Computed values

LaFeN2 (P3121) was studied in r²SCAN, where its cell length a equals 5.544 Å, its lattice parameter c equals 6.520 Å, its calculated density equals 6.393 g/cm^3 and its average nearest-neighbor distance equals 2.010 Å. Lu8O8H7F (R3m, rhombohedral) (at 10 GPa) was studied in HSE06, where its cell length a equals 7.242 Å, its lattice parameter c equals 17.66 Å, its calculated density equals 9.648 g/cm^3, its average nearest-neighbor distance equals 2.153 Å, its shortest H–neighbor distance in the first coordination shell equals 2.155 Å and its longest H–neighbour distance in the first coordination sphere equals 2.572 Å. Within PBEsol, MnNi5Cu2 (I4/mmm) (at 8 GPa) is found to have a cell length a of 3.482 Å, a lattice parameter c of 13.71 Å, a calculated density of 9.506 g/cm^3, an average nearest-neighbor distance of 2.433 Å, a shortest Ni–neighbor distance in the first coordination shell of 2.425 Å and a longest Ni–neighbour distance in the first coordination sphere of 2.465 Å. Nb3Co8Pt (P3m1, trigonal) (at 12 GPa) was studied in r²SCAN, where its cell length a equals 4.670 Å, its lattice parameter c equals 7.681 Å, its calculated density equals 10.82 g/cm^3, its average nearest-neighbor distance equals 2.441 Å, its shortest Pt–neighbor distance in the first coordination shell equals 2.716 Å and its longest Pt–neighbour distance in the first coordination sphere equals 2.835 Å.